Calculated properties

compound, symmetry, case, theory, cell spin magnetic moment [μB], largest atomic spin magnetic moment [μB]
wurtzite InN, P63mc, "neutral In vacancy, 36-atom cell", r²SCAN, 3.075, 0.540